Within optB88-vdW//rev-vdW-DF2, CH₃OH(a) → CH₃O(a) + H(a) on Ir(211) precovered with 1.6 hexafluoroacetylacetonato ligands/nm² (1.82 nm² cell, hfac: hexafluoroacetylacetonate) (remark: the same calculation in rev-vdW-DF2 missed its lab check on clean surfaces' barriers; the clean surface's cell may differ in width) is found to have a ΔΔE_TS (covered − clean, each vs. gas phase) of -0.27 eV. the reaction N2H4* → 2 NH2* on Rh(111) precovered with 1.9 (EtCp) per nm² (1.57 nm² cell) was studied in rev-vdW-DF2 (remark: this method missed its lab check on clean surfaces' barriers; the clean surface's cell may differ in width), where its ΔΔE_TS (covered − clean, each vs. gas phase) equals 0.48 eV. Within RPBE//rev-vdW-DF2, the reaction Ru(dmpd)2* → Ru(dmpd)* + dmpd* on Ru(0001) precovered with 5.0 H per nm² (1.59 nm² cell, dmpd: 2,4-dimethylpentadienyl) (remark: the barrier may be far too high, as the path may not begin at the reactant's lowest pose; the search may have missed a lower arrangement of the layer; the clean surface's value is doubtful; the clean surface was searched harder than the layer; DFT didn't follow the whole path; the saddle is mainly another motion than the bond's breaking; it binds differently on the clean surface) is found to have a ΔΔE_TS (covered − clean, each vs. gas phase) of 0.89 eV. Within rev-vdW-DF2, the reaction Ni(acac)2* → Ni(CH3C(O)CHC(CH2)O)(acac)* + H* on Ni/Si-terminated NiSi(111) precovered with 3.9 CH3 per nm² (1.54 nm² cell, acac: acetylacetonate) (remark: this method missed its lab check on clean surfaces' barriers; it binds differently on the clean surface) is found to have a ΔΔE_TS (covered − clean, each vs. gas phase) of 1.76 eV. the reaction W(CH3)6* → W(CH2)(CH3)5* + H* on Si-terminated tetragonal WSi2(112) precovered with 6.4 Cl per nm² (1.24 nm² cell) was studied in r²SCAN+rVV10//rev-vdW-DF2 (remark: the same calculation in rev-vdW-DF2 missed its lab check on clean surfaces' barriers; the layer has a lower arrangement that the search missed; the surface itself rearranges; the layer rearranges into a higher form than its reference, and a lower one may exist; may include a further rebuilding of the surface; only an estimate, as no saddle converged; the clean surface's value is doubtful), where its ΔΔE_TS (covered − clean, each vs. gas phase) equals 0.62 eV. the reaction MoCl4* → MoCl3* + Cl* on Si-terminated Mo3Si(110) precovered with 7.4 CH3 per nm² (1.35 nm² cell) was studied in r²SCAN+rVV10//rev-vdW-DF2 (remark: the same calculation in rev-vdW-DF2 missed its lab check on clean surfaces' barriers; the layer has a lower arrangement that the search missed; the layer rearranges into a higher form than its reference, and a lower one may exist; it binds differently on the clean surface), where its ΔΔE_TS (covered − clean, each vs. gas phase) equals 3.70 eV.